Computed values

We ran DFT-PBEsol on V3Fe2Ge3B (space group P63/mcm) (remark: the magnetic order is undecided) and found that its net magnetic moment μ is 0.00 μB per atom. We ran DFT-PBEsol on the Lu-Bi compound Lu₄Bi₃ (space group #220) and found that its heat of formation is -0.63 eV atom⁻¹. When TaN2 (space group I4/mcm) is calculated with DFT-r2SCAN, the atomic volume is 9.0 Å³/atom. When ytterbium tantalum boride (YbTaB₂) (space group #38) is calculated with DFT-r2SCAN, the net magnetic moment μ is 0.00 μB per atom.